First-principles data

Crystal & Space group & Case & lab value & Method & Result \\
\hline
cubic CdTlF3 & Pm-3m & - & - & MS1 & onset of the high-absorption region (α ≥ 10/μm) 4.734 eV; reflectivity at 589 nm 8.181 %; refractive index at 589 nm 1.801; k (589 nm) 0.000; refractive index at 193 nm 1.853; k (193 nm) 1.040 \\
ε-FeSi & P213 & - & - & PBEsol & onset of the high-absorption region (α ≥ 10/μm) 0.224 eV; reflectivity at 589 nm 44.13 %; refractive index at 589 nm 3.702; refractive index at 193 nm 2.987; k (193 nm) 2.456 \\
chalcopyrite AgAlSe2 & I-42d & - & refractive index = 2.47 (chalcopyrite) & MS0 & onset of the high-absorption region (α ≥ 10/μm) 3.267 eV; reflectivity at 589 nm 21.67 %; refractive index at 589 nm 2.736; k (589 nm) 0.114; refractive index at 193 nm 2.528; k (193 nm) 1.521 \\
tetragonal Zr3HfO8 & I-42m & +1.5% isotropic strain within the (100) plane & - & DD-RSH-CAM & onset of the high-absorption region (α ≥ 10/μm) 6.942 eV; reflectivity at 589 nm 12.24 %; refractive index at 589 nm 2.076; k (589 nm) 0.000; refractive index at 193 nm 2.543; k (193 nm) 0.000 \\
hexagonal LiO & P63/mmc & +0.75% uniaxial strain along [1-100] & - & r2SCAN & onset of the high-absorption region (α ≥ 10/μm) 4.872 eV; reflectivity at 589 nm 7.849 %; refractive index at 589 nm 1.778; k (589 nm) 0.000; refractive index at 193 nm 1.512; k (193 nm) 0.170 \\
orthorhombic MoMg2O5 & Cmcm & at a pressure of 15 GPa & - & HSE06 & onset of the high-absorption region (α ≥ 10/μm) 4.248 eV; reflectivity at 589 nm 15.28 %; refractive index at 589 nm 2.284; k (589 nm) 0.000; refractive index at 193 nm 1.321; k (193 nm) 1.253 \\
rhombohedral Bi2Ag3Na3 & R-3m & - & - & HSE06 & onset of the high-absorption region (α ≥ 10/μm) 1.215 eV; reflectivity at 589 nm 51.16 %; refractive index at 589 nm 4.494; k (589 nm) 2.574; refractive index at 193 nm 0.866; k (193 nm) 1.564 \\
rhombohedral Sn3MnO8 & R-3m & - & - & HSE06 & onset of the high-absorption region (α ≥ 10/μm) 3.847 eV; reflectivity at 589 nm 14.67 %; refractive index at 589 nm 2.241; k (589 nm) 0.000; refractive index at 193 nm 2.284; k (193 nm) 0.999 \\
cubic U2RbKO6 & Fm-3m & ε = +3% along [111], all other strain components zero & - & PBEsol & onset of the high-absorption region (α ≥ 10/μm) 2.945 eV; reflectivity at 589 nm 17.79 %; refractive index at 589 nm 2.459; k (589 nm) 0.002; refractive index at 193 nm 1.815; k (193 nm) 1.287 \\
tetragonal BiAsO4 & I41/amd & - & BiAsO4 (β, I41/a): refractive index = 2.2 (at 589 nm, only one index listed) & LC-ωPBE & onset of the high-absorption region (α ≥ 10/μm) 10.01 eV; reflectivity at 589 nm 7.229 %; refractive index at 589 nm 1.736; k (589 nm) 0.000; refractive index at 193 nm 1.869; k (193 nm) 0.000 \\
orthorhombic ScBiCu2Se4 & Amm2 & - & - & PBE0 & onset of the high-absorption region (α ≥ 10/μm) 2.554 eV; reflectivity at 589 nm 33.20 %; refractive index at 589 nm 3.718; k (589 nm) 0.042; refractive index at 193 nm 2.211; k (193 nm) 2.268 \\
hexagonal Hf2N2Se & P63/mmc & - & - & r2SCAN & onset of the high-absorption region (α ≥ 10/μm) 3.101 eV; reflectivity at 589 nm 27.05 %; refractive index at 589 nm 3.167; k (589 nm) 0.001; refractive index at 193 nm 2.592; k (193 nm) 2.039 \\
monoclinic YAg2AsO4 & P2/m & - & - & r2SCAN & onset of the high-absorption region (α ≥ 10/μm) 1.959 eV; reflectivity at 589 nm 32.90 %; refractive index at 589 nm 3.321; k (589 nm) 1.061; refractive index at 193 nm 1.870; k (193 nm) 1.426 \\
rhombohedral NbCu3Se3Te & R3m & - & - & DD-RSH-CAM & onset of the high-absorption region (α ≥ 10/μm) 3.172 eV; reflectivity at 589 nm 24.01 %; refractive index at 589 nm 2.921; k (589 nm) 0.000; refractive index at 193 nm 2.145; k (193 nm) 1.378 \\
skippenite (Bi2Se2Te) & R-3m & +3.6% uniaxial strain along [0001] & - & rev-vdW-DF2 & onset of the high-absorption region (α ≥ 10/μm) 1.201 eV; reflectivity at 589 nm 64.71 %; refractive index at 589 nm 5.502; k (589 nm) 4.481; refractive index at 193 nm 1.097; k (193 nm) 1.122 \\
RbMgBiCl6 & P312 & - & - & SCAN & onset of the high-absorption region (α ≥ 10/μm) 4.373 eV; reflectivity at 589 nm 9.447 %; refractive index at 589 nm 1.887; k (589 nm) 0.000; refractive index at 193 nm 0.935; k (193 nm) 0.950 \\